Computed values

The ligand transfer O* + SF4 → O-SF3* + F*, which hands F to a top Al atom (originally bonded to 3 O) on bare a-Al<sub>2</sub>O<sub>3</sub> slab (1.11 nm^2 surface supercell) was studied in ωB97M-V//r²SCAN+rVV10 (remark: not checked against measurements; a ligand has nearly transferred in the adsorbed state; one patch of a glass that a learned potential made), where its adsorption energy of the reactant in the initial state, negative when bound equals -1.15 eV.
Within ωB97M-V//ωB97X-D3(BJ), Si(OCH<sub>3</sub>)<sub>4</sub> + Si<sub>2</sub>H<sub>6</sub> → SiH(OCH<sub>3</sub>)<sub>3</sub> + CH<sub>3</sub>OSiH<sub>2</sub>SiH<sub>3</sub> (gas-phase ligand exchange) is found to have a κ<sub>Eckart</sub> (highest TS, 100 °C) of 1, a κ<sub>Eckart</sub> (highest TS, 200 °C) of 1, a κ<sub>Eckart</sub> (highest TS, 300 °C) of 1 and a κ<sub>Eckart</sub> (highest TS, 400 °C) of 1.
Within r2SCAN, a H–W defect pair (H<sub>i</sub>–W<sub>Hf</sub>) in Hf1 O4 Zr1 in Pc (atomically ordered alloy, global-minimum geometry for each charge state q) (remark: not checked against measurements) is found to have a defect relaxation volume in charge state -1 at E<sub>F</sub> = E<sub>VBM</sub> of 3.3 Å³ and a trace of the relaxation volume tensor for q = -1, E<sub>F</sub> at the CBM of 1.2 Å³.
Within B2GP-PLYP-D3(BJ)//ωB97X-D3(BJ), gaseous Si(NC4H8) (name: (pyrrolidino)silicon) (remark: not checked against measurements) is found to have a vertical ionisation energy (VIE) of 6.30 eV and an adiabatic IE of 6.19 eV.
polar orthorhombic (Pca21) ZrO2 ((011) film at +3% biaxial strain, single domain, axis 1 the long one and 3 along the polarization as counted from fluorite) was studied in r²SCAN+rVV10 (remark: not checked against measurements), where its piezoelectric tensor element e33 equals -2.14 C/m2, its piezoelectric tensor element e31 equals -3.93 C/m2, its piezoelectric tensor element e32 equals -2.66 C/m2, its piezoelectric tensor element e15 equals -0.68 C/m2 and its piezoelectric tensor element e24 equals 0.64 C/m2.
A vacancy–N defect pair (V<sub>Si</sub>–N<sub>C</sub>) in 3C-SiC (3C polytype, charge 0, spin 3/2, about C3v symmetry, nucleus: Si with 4 C at 1.88 to 1.89 Å, 4.61 Å from the atom with the most spin, mean of 6 alike) was studied in DD-PBE0 on HSE06 geometries (remark: a state with opposed spins is lower; not HSE06's ground state; the isotropic part lacks core polarization), where its isotropic hyperfine constant a(²⁹Si) equals -2.11 MHz and its silicon-29 dipolar hyperfine coupling constant (A∥ − A<sub>iso</sub>)/2 equals -0.43 MHz.
the gas-phase ion-pair formation e⁻ + Se(iPr)Cl → Se(iPr)⁺ + Cl⁻ + e⁻ was studied in CCSD(T)//ωB97X-D3(BJ) (remark: not checked against measurements), where its 0 K thermochemical limit for the reaction equals 7.70 eV.
The reaction Si-Si + HF → Si-F + H-Si of one molecule with one Si-Si bond in a-Si:H with 10 at.% H (H<sub>12</sub>Si<sub>108</sub> model) (attack on Si bonded to 4 Si at one representative 2.37 Å bond, displacing Si bonded to 4 Si at 90°, 96° and 116° to the breaking bond) was studied in transition-state theory on r²SCAN+rVV10 (remark: not checked against measurements; a learned potential made the glass; the highest of 2 saddles; no tunnelling or back reaction), where its log₁₀ A (pre-exponential factor A in s⁻¹, with zero-point correction, 25 °C) equals 14.8, its lg k at 400 °C (rate constant k in s⁻¹, reactant molecule already beside the bond) equals 11.3, its log₁₀ A (pre-exponential factor A in s⁻¹, with zero-point correction, 400 °C) equals 13.9, its lg k at 900 °C (rate constant k in s⁻¹, reactant molecule already beside the bond) equals 12.2 and its log₁₀ A (pre-exponential factor A in s⁻¹, with zero-point correction, 900 °C) equals 13.6.
Within PBE0-D3(BJ)//ωB97X-D3(BJ), the NbO<sub>2</sub> + Br channel of gas-phase NbO<sub>2</sub>Br dissociation (remark: not checked against measurements) is found to have a bond dissociation energy at 0 K of 4.05 eV.
Within rev-vdW-DF2, the band of the antisymmetric N-C stretch of CH3 bonded to N (mixed with the rock of CH3 bonded to N; bend of OH bonded to Si; the lower in wavenumber of 2 such; one mode per cell) at the reacting site after the step O-H* + HfCp(NMe2)3 → O-Hf(C5H5)(NMe2)2* + HNMe2 on α-cristobalite SiO2(101) with 4.9 single silanols per nm² (1.6 nm² cell) (remark: not checked against measurements; the product may have lower forms) is found to have an out-of-plane IR intensity per cell of 0.9 km/mol.
the reaction Ru(dmpd)2* → Ru(dmpd)* + dmpd* on Ru(10-15) (dmpd: 2,4-dimethylpentadienyl) was studied in rev-vdW-DF2 (remark: this method missed its lab check; DFT didn't follow the whole path), where its barrier height from the adsorbed reactant to the transition state equals 0.18 eV and its transition-state energy relative to the gas-phase reactant equals -4.50 eV.
Within RPBE, H at the Ru/Ti coincidence interface (Ru(0001) ∥ Ti(0001)) (one solute atom per 1.01 nm², with Ti strained 2.2% and 2.2% to fit a 16:13 surface-cell match at 13.9° rotation) (remark: not checked against measurements; an idealized interface, with no sites tried inside the Ti) is found to have a lowest segregation energy, referenced to an interstitial site in bulk Ru (negative values favour segregation) of -0.95 eV.
Within optB88-vdW//rev-vdW-DF2, the elementary step CHCHCHCH(C)O* + O* → CHCCHCH(C)O* + OH* on Mo(111) (remark: the same calculation in rev-vdW-DF2 missed its lab check) is found to have a barrier height from the separately adsorbed reactants of 1.77 eV.
the reaction HCO* → CO* + H* on Si-terminated IrSi(011) (axes b < a < c) was studied in rev-vdW-DF2 (remark: this method missed its lab check), where its barrier height from the adsorbed reactant to the transition state equals 0.98 eV.
Within r²SCAN molecular dynamics, one impact of a neutral 50 eV Ar atom on bare monoclinic HfO2(-111) (incident along the normal, aimed at a point 0.1 Å from the middle of the widest gap between the top atoms, on a line that passes 0.30 Å from O 2.0 Å below the top and 1.78 Å from Hf 1.5 Å below the top, slab at 0 K, depths below the host's highest atom, negative above it) (remark: one trajectory, not a mean) is found to have a total kinetic energy of the slab atoms after 0.8 fs of 0.00 eV, a total kinetic energy of the slab atoms after 5 fs of 0.00 eV, a total kinetic energy of the slab atoms after 9.2 fs of 0.00 eV, a total kinetic energy of the slab atoms after 13.4 fs of 0.03 eV, a total kinetic energy of the slab atoms after 17.7 fs of 0.26 eV and a total kinetic energy of the slab atoms after 22.5 fs of 3.14 eV.
Within r²SCAN-D4//rev-vdW-DF2, the sublimation Cu3(C5H7N2)3(s) → Cu3(C5H7N2)3(g) (C5H7N2 has SMILES Cc1cc(C)[n-]n1) (2 formula units per primitive cell of the P-1 molecular crystal) (remark: the same calculation in rev-vdW-DF2 missed its lab check on differences between like compounds) is found to have an electronic sublimation energy (no vibrational corrections) of 192.5 kJ mol⁻¹, an estimated sublimation enthalpy ΔH<sub>sub</sub> at 298 K (static ΔE<sub>sub</sub> − 2RT) of 187.6 kJ mol⁻¹ and a D4 term of the sublimation energy excluding zero-point and thermal effects of 108.2 kJ mol⁻¹.
Within RPBE on rescaled rev-vdW-DF2 geometries, Hf substituting for one Al atom in the top layer of Al/Ir-terminated IrAl(110) (remark: the same calculation in rev-vdW-DF2 missed its lab check on pure metals) is found to have a ΔE<sub>sub</sub> (Hf from Hf(s), Al to Al(s)) of -0.41 eV and an energy of segregation from the corresponding site 4.4 Å deep to this site (negative if favorable) of -0.70 eV.
Within ωB97M-V//ωB97X-D3(BJ), the gas-phase dissociative ionization e⁻ + InMe2(NMe3) → InMe(NMe3) + CH3⁺ + 2 e⁻ (remark: not checked against measurements) is found to have a 0 K thermochemical limit for the reaction of 11.07 eV.
Within r²SCAN ΔSCF on r²SCAN+rVV10 geometries, a Mo atom (in ClMoO2; bonded to 2 O and Cl, and to 3 O of the surface) of the adsorbed product of the step MoO2Cl2 → MoO2Cl* + Cl* on clean (110) face of TiO<sub>2</sub> in the rutile structure (surface coverage 0.87 nm⁻²) (remark: its lab check passed, but had no case like this; its calibration, in a metal, may not carry over; the product may have lower forms; less sure, as electrons probably drifted into a level that the hole pulls down; functionals disagree widely; less sure for a transition metal in a compound) is found to have a Mo 3d5/2 binding energy (referenced to the vacuum level of the adsorbate-free surface, calibrated to one measured line) of 238.28 eV.
AlH(N(CH<sub>3</sub>)<sub>2</sub>)2(ad) on the (110) face of CoAl ending in a mixed Al–Co layer was studied in detailed balance with unit sticking on r²SCAN+rVV10//rev-vdW-DF2 (remark: the same calculation in rev-vdW-DF2 missed its lab check on binding energies; some starts fell apart, so it may be short-lived; the slab's lower magnetic state isn't used), where its log10 k<sub>des</sub> (s⁻¹) at 200 °C equals -18.4, its log10 k<sub>des</sub> (s⁻¹) at 300 °C equals -11.9 and its log10 k<sub>des</sub> (s⁻¹) at 400 °C equals -7.3.
BuOH adsorbed on TiN(111), with a full layer of NH in the places of the next N (adsorbed without dissociation, 1.08/nm²) was studied in r²SCAN+rVV10 (remark: an idealized termination), where its shortest O-H···N hydrogen bond length, from adsorbate H to acceptor N equals 2.16 Å, its largest change in O-H bond length on adsorption equals 0.013 Å and its largest change in d(C–C) from the free to the adsorbed molecule equals 0.011 Å.
The reaction O-H* + SiHCl3 → O-SiHCl2* + HCl (first ligand exchange) on amorphous InGaZnO4 with 6.9 OH per nm² (1.16 nm² cell) was studied in RPBE//r²SCAN+rVV10 (remark: not checked against measurements; includes a rearrangement of the surface; one patch of a glass that a learned potential made; other bonds change too), where its pre-reaction adsorption energy (negative = energetically favorable) equals 0.66 eV.
rutile-type TiO<sub>2</sub> ((101) film strained 25% of the way to the lattice of RuO2, space group P21/c, the ideal rutile cell's axes, single domain at 0 K and fixed strain) was studied in LDA (remark: the same calculation in r2SCAN+rVV10 missed its lab check; functionals disagree over twofold along one direction; undoped rutile TiO2 comes out much too soft), where its minimum eigenvalue of the total (electronic + ionic) dielectric tensor equals 172, its median eigenvalue of the static permittivity tensor ε<sub>s</sub> equals 190 and its static dielectric constant ε<sub>s</sub> (largest principal component) equals 298.
Within HSE06, interstitial H near the interface of Si<sub>0.75</sub>Ge<sub>0.25</sub> on Si(001) with the Si<sub>0.75</sub>Ge<sub>0.25</sub> coherently strained (4.1 Å into Si, measured from interface 1, 2 Si bonds (q = +1), 1 Si bonds (q = -1)) (remark: one site in one model; a metastable level; this method missed its lab check; includes rebonding) is found to have a vertical CTL from q = -1 to q = 0 with respect to the Si<sub>0.75</sub>Ge<sub>0.25</sub> VBM of 0.06 eV, a lattice relaxation energy following the vertical -1 → 0 transition of 0.33 eV and a ΔQ (0/-1) of 5.2 amu^½ Å.
Within r²SCAN+rVV10, EtCOOH adsorbed on bare α-MoO3(010) (adsorbed without dissociation, 0.77/nm²) is found to have a sum of the net atomic Bader charges over the adsorbate of 0.03 e and an adsorption-induced change in vacuum level, ΔE<sub>vac</sub> of -0.45 eV.
the gas-phase reaction VH4 + NH3 → VH3(NH2) + H2 was studied in PBE0-D3(BJ) (remark: not checked against measurements), where its ΔH(298 K) of reaction equals -133.2 kJ mol⁻¹ and its entropy of reaction at 298 K and 1 bar equals -14 J/(mol K).
the oxidation of the Si-Si bond in the silicon cluster model Si(OH)<sub>3</sub>-SiH<sub>3</sub> by H<sub>2</sub>O<sub>2</sub> in aqueous solution (explicit solvation by 3 extra waters, 1 molar etchant, oxidation in more than one elementary step) was studied in ωB97M-V/C-PCM//B3LYP-D4 (remark: this method missed its lab check; the change with temperature is unreliable), where its log10 of the Eyring rate constant per bond (s⁻¹) at 80 °C and 1 M etchant equals -3.6.
Within HSE06-D3(BJ)//r²SCAN+rVV10, the reaction SiH2* → SiH* + H* (decomposition of an adsorbed fragment; the group's H moves to a surface Ge atom that is two bonds from its site) bridging the two atoms of one dimer (Ge and Ge) on otherwise unpassivated Ge(001)-(2×1) (periodic surface cell, 2.56 nm²) (remark: not checked against measurements) is found to have a reaction energy ΔE of 0.32 eV.
Within RPBE//r²SCAN+rVV10, the reaction C (adatom) + Si (top layer) → C (top layer) + Si (adatom) (an adatom's exchange into the top layer) on clean Si0.75Ge0.25(001)-2×1, strained to the lattice of Si (−1.0%) (2.36 nm² cell) (remark: not checked against measurements; one random arrangement of the alloy) is found to have an activation energy of 0.92 eV and an E<sub>a</sub>,rev of 1.15 eV.
Within rev-vdW-DF2//PBE0-D3(BJ), the gas-phase reaction AlH2(N(CH3)2) → AlH3 + CH3NCH2 (remark: the same calculation in ωB97M-V missed its lab check) is found to have an enthalpy change for the reaction at 298 K of 184.1 kJ mol⁻¹.
Within r²SCAN+rVV10, one Cl2 molecule in hydrogen-free a-SiOC containing 9 at.% carbon (Si<sub>42</sub>C<sub>10</sub>O<sub>64</sub> cell) (TS geometry, bottleneck site of one supercell, within a ring formed by 10 Si, 1 C and 9 O atoms, centred 2.39 Å from the closest atom of the undistorted network, shortest contact Cl···O = 2.62 Å) (remark: the glass is a bond-switching model; for the intact gas, which may also react with the glass) is found to have a net molecular charge (Bader) of 0.03 e, a molecular bond length d of 1.982 Å, a max. glass-atom displacement of 0.38 Å and a glass strain energy of 0.51 eV.
the gas-phase reaction Hf(MeCp)Cl3 → Hf(MeCp)Cl2 + Cl was studied in ωB97M-V//PBE0-D3(BJ) (remark: not checked against measurements), where its bond dissociation enthalpy (BDE) at 298 K equals 490.5 kJ mol⁻¹, its Gibbs free energy of reaction at 298 K and 1 bar equals 448 kJ mol⁻¹, its Gibbs free energy of reaction at 500 K and 1 bar equals 419 kJ mol⁻¹ and its Gibbs free energy of reaction at 700 K and 1 bar equals 391 kJ mol⁻¹.